Simulation summary

- RbIrF6 (space group R-3m): mBJ magnetic moment 0.25 μB per atom